Formula	Space group	Case	Method	Remark	Result
Σ51 (551)[1-10] symmetric tilt grain boundary in diamond-cubic Si	-	-	HSE	not checked against measurements	work of separation 3.04 J/m²
gas-phase oxidative addition NbCp(CO)3 + SiH4 → NbH(SiH3)Cp(CO)3	-	-	ωB97M-V//ωB97X-D3(BJ)	this method missed its lab check on transition metals' reaction enthalpies	reaction enthalpy at 298 K -113.9 kJ/mol; Gibbs energy of reaction at 100 °C and 1 bar -58.7 kJ/mol; Gibbs energy of reaction at 200 °C and 1 bar -44.0 kJ/mol; Gibbs energy of reaction at 300 °C and 1 bar -29.5 kJ/mol; Gibbs energy of reaction at 400 °C and 1 bar -15.3 kJ/mol
P-doped 4H-SiC (P6₃mc, 3.0×10²¹ cm⁻³, 6.25% of C sites substituted)	-	periodic array of neutral dopants, site beside 4 Si (hexagonal), at the undoped r2SCAN lattice, site symmetry 3m, no spin-orbit coupling	r²SCAN	not checked against measurements; another form is close in energy, and other methods may prefer it; its carriers are neither clearly free nor bound; the conduction band edge is ill-defined	shift on doping of the lowest level into which the conduction band edge splits -1.326 eV; spectral weight of the lowest level into which the conduction band edge splits 17 %; shift on doping of the second-lowest level into which the conduction band edge splits -0.150 eV; spectral weight of the second-lowest level into which the conduction band edge splits 14 %; shift on doping of the third-lowest level into which the conduction band edge splits -0.057 eV; spectral weight of the third-lowest level into which the conduction band edge splits 48 %
aluminum nitride	-	V_N, net spin 0 μB at charge +1 and 1 μB at charge 0	HISS	such values missed their lab check	emission width at 0 K (electron capture at charge +1) 0.52 eV; emission width at 0 K (hole capture at charge 0) 0.59 eV
amorphous TiO2 with 4.1×10¹⁴ OH/cm²	-	MoCl5 adsorbed on a full inhibitor layer of trimethoxy(propyl)silane (bound by Si(nPr)(OMe)3 + H* → SiC5H13O2* + CH4O; 2.0 per nm²), less one molecule per cell,, 1.46 nm² cell, gas at 10 Pa	transition-state theory on optB88-vdW//r²SCAN+rVV10	not checked against measurements; one patch of a glass that a learned potential made; with estimated vibrations	log10 of the equilibrium fractional coverage by the intact molecule, ignoring reactions (400 °C) -2.2
amorphous HfO2 with 6.7×10¹⁴ OH/cm²	-	reaction triazole → C2H2N3* + H* (by N-H scission; triazole = 1,2,4-triazole), 1.19 nm² cell	rev-vdW-DF2//r²SCAN+rVV10	r2SCAN+rVV10 missed its lab check on barriers; one patch of a glass that a learned potential made	activation barrier (from the adsorbed state) 0.40 eV; transition-state energy (relative to the separated reactants) -0.90 eV
H-passivated Ge(100)-2×1 with each dimer atom bonded to one H	-	reaction Ge-H* + SiH2Cl2 → Ge-Cl* + SiH3Cl, 1.28 nm² cell, gas at 10 Pa	transition-state theory on ωB97M-V//r²SCAN+rVV10	r2SCAN+rVV10 missed its lab check on sticking probabilities	log10 of the net rate per site in s⁻¹, ignoring competing reactions (150 °C) -13.9; log10 of the net rate per site in s⁻¹, ignoring competing reactions (250 °C) -11.1; log10 of the net rate per site in s⁻¹, ignoring competing reactions (350 °C) -9.2; log10 of the net rate per site in s⁻¹, ignoring competing reactions (450 °C) -7.8
the aqueous equilibrium [Zr(OH)4(H2O)2] + NH2OH ⇌ [Zr(NH2O)(OH)3(H2O)2] + H2O	-	ligand, in any protonation state: hydroxylamine	PBE0-D3(BJ)/SMD//B3LYP-D4 with 12 explicit outer waters	not checked against measurements, and ωB97M-V/SMD's mean absolute error on binding constants is 1.8 log units	log10 of the equilibrium constant at 25 °C 3.9
amorphous InGaZnO4	-	In atom (bonded to 5 O; 3.72 Å from the defect) at interstitial H (charge -1; as H on metal; nearest metals Ga at 1.7 Å, Zn at 1.8 Å, Ga at 2.9 Å, Zn at 2.9 Å and Ga at 3.2 Å)	r²SCAN	not checked against measurements; a learned potential made the glass; usually not the lowest form at this charge; without the cell's charged background, about 0.2 eV higher per unit of positive charge; with the core hole its sign may differ	initial-state In 1s binding-energy shift (relative to its element's mean in the defect-free film) 0.03 eV; initial-state In 1s binding-energy shift (relative to the same atom without the defect) 0.03 eV
bare (110)-oriented tungsten surface	-	C atom (in C4F3; bonded to 2 C, and to 3 W of the surface) of reacted hexafluorobutadiene (split into 3 × F (on W) and C4F3 (on W)), coverage 0.88 per nm²	r²SCAN ΔSCF on r²SCAN+rVV10 geometries	not checked against measurements; other products may be lower	core-level C 1s binding-energy shift (relative to C bonded to 2 C and F in gaseous C4F6, after adding the adsorbate-free surface's work function) -5.13 eV; initial-state part of the C 1s shift (relative to C bonded to 2 C and F in gaseous C4F6, after adding the adsorbate-free surface's work function) -1.40 eV; final-state (screening) part of the C 1s shift (relative to C bonded to 2 C and F in gaseous C4F6, after adding the adsorbate-free surface's work function) -3.73 eV
aqueous In–P oxidation reaction between H2O2 and the InCl2(H2O)–PH2 molecular cluster model of InP	-	3 further explicit waters, etchant at 1 mol/L, multistep oxidation	ωB97M-V/C-PCM//B3LYP-D4	this method missed its lab check; probably too high, as this functional overestimates saddles with a long O-O bond; includes the metal's uptake of water; the metal may hold too few waters	Gibbs energy of the third transition state relative to the separated reactants (P-O forms, In-P breaks and O-O breaks, 25 °C) 93.4 kJ/mol
non-crystalline RuO2 skin on Ru(0001) carrying 3.8 OH groups per nm² (native oxide of ruthenium, modelled)	-	reaction Hacac → acac* + H* (by O-H scission; Hacac = acetylacetone (enol)), 1.57 nm² cell, gas at 10 Pa	transition-state theory on rev-vdW-DF2//r²SCAN+rVV10	this method missed its lab check on sticking probabilities; a lower path may exist; its electronic state is in doubt; one patch of a glass that a learned potential made	log10 of the rate constant of the reaction from the adsorbed state in s⁻¹ (250 °C) 9.5
elementary step CHNH2* → NH2* + CH* over (Ni,Si)-terminated NiSi(010) indexed with b < a < c	-	-	r²SCAN+rVV10//rev-vdW-DF2	the same calculation in rev-vdW-DF2 missed its lab check	activation barrier from the adsorbed reactant 0.99 eV
zinc-blende ZnSe	F-43m	interstitial Cl, with the pure elements as reservoirs	HSE	a lower state may be missing; not checked against measurements	formation energy with Fermi level in mid gap 1.99 eV; most stable charge with Fermi level in mid gap 1 e; formation energy with Fermi level at valence band top (charge +1) 0.78 eV; formation energy with Fermi level at valence band top (charge -1) 3.45 eV
beta-silicon carbide	-	Au_Si, neutral, 3 unpaired electrons, 1e20 defects/cm³	r²SCAN + T-matrix and Boltzmann transport	this method missed its lab check; leaves out scattering by the defect's spin or reorientation	mean phonon-defect scattering rate from the force-constant change alone (2 THz) 0.073 ns⁻¹; mean phonon-defect scattering rate from the force-constant change alone (3 THz) 0.43 ns⁻¹; mean phonon-defect scattering rate from the force-constant change alone (4 THz) 1.8 ns⁻¹; mean phonon-defect scattering rate from the force-constant change alone (6 THz) 30 ns⁻¹; mean phonon-defect scattering rate from the force-constant change alone (8 THz) 140 ns⁻¹; mean phonon-defect scattering rate from the force-constant change alone (12 THz) 81 ns⁻¹
amorphous SiO2 with 4.1 OH per nm²	-	Ge2H6 adsorbed, 1.45 nm² cell	transition-state theory on r²SCAN+rVV10	not checked against measurements; one patch of a glass that a learned potential made; the slab has a lower form	Arrhenius activation energy of molecular desorption (250 °C) 0.42 eV; log10 of the prefactor of molecular desorption in s⁻¹ (250 °C) 15.7; log10 of the rate constant of molecular desorption in s⁻¹ (150 °C) 10.7; log10 of the rate constant of molecular desorption in s⁻¹ (250 °C) 11.7; log10 of the rate constant of molecular desorption in s⁻¹ (350 °C) 12.3; log10 of the rate constant of molecular desorption in s⁻¹ (450 °C) 12.7